First-principles data

Formula	Symmetry	System	Theory	Remark	Result
Pt<sub>7</sub>Ni	No. 225	+2% equibiaxial strain in (001)	MEAM (force field)	-	strain energy E<sub>s</sub> 8.083 meV atom⁻¹; direction-averaged in-plane stress σ<sub>ip</sub> (positive for tension) 4.200 GPa
NiCu3Ag2	P-3m1	+1% uniaxial strain along [0001]	EAM (force field)	-	strain energy E<sub>s</sub> 0.631 meV atom⁻¹; tension-positive uniaxial stress 1.457 GPa
3R-YCuO<sub>2</sub>	-	[11-20], [1-100] shear strain component = +1.5%	r²SCAN	-	strain energy E<sub>s</sub> 0.689 meV atom⁻¹; τ 0.920 GPa
ZrO2	P42/nmc	+2% uniaxial strain along [001]	rigid-ion Morse (force field)	doubtful	strain energy E<sub>s</sub> 8.521 meV atom⁻¹; tension-positive uniaxial stress 12.30 GPa
rock salt HfN	No. 225	-0.8% [111] uniaxial strain	CHGNet 0.3.0 (machine-learned potential)	-	strain energy E<sub>s</sub> 0.228 meV atom⁻¹; tension-positive uniaxial stress -0.842 GPa
AgCu<sub>2</sub>PS<sub>4</sub>	No. 31	+1.6% (001) biaxial strain, out-of-plane dimension fixed	PBEsol	-	strain energy E<sub>s</sub> 5.158 meV atom⁻¹; direction-averaged in-plane stress σ<sub>ip</sub> (positive for tension) 2.785 GPa
NaAg<sub>2</sub>InCl<sub>6</sub>	No. 146	-1.5% equibiaxial strain in (0001)	WC	-	strain energy E<sub>s</sub> 1.602 meV atom⁻¹; direction-averaged in-plane stress σ<sub>ip</sub> (positive for tension) -0.700 GPa
ordered In<sub>2</sub>Se<sub>2.5</sub>S<sub>0.5</sub>	No. 8	-2.4% [010] uniaxial strain	PET-OMat-S+D3(BJ) (machine-learned potential)	-	strain energy E<sub>s</sub> 3.987 meV atom⁻¹; tension-positive uniaxial stress -2.166 GPa